[DFT-r2SCAN] amorphous InGaZnO4 (cooled at 3 K/ps), In atom (bonded to 5 O and 1 H; to 6 O without the defect; 1.87 Å from the defect) at an O vacancy holding one H (charge -1; as H on metal; the missing O was bonded to 1 In, 1 Ga and 2 Zn; nearest metals Zn at 1.6 Å, Zn at 1.9 Å, Ga at 2.2 Å, In at 2.6 Å and Ga at 3.0 Å) (remark: such values missed their lab check, which had only other elements; a learned potential made the glass; metals trap two of the electrons, and in HSE06 such forms are almost never as stable as charge +1): ¹¹⁵In quadrupolar coupling constant C_Q = -351 MHz, quadrupole asymmetry parameter η = 0.77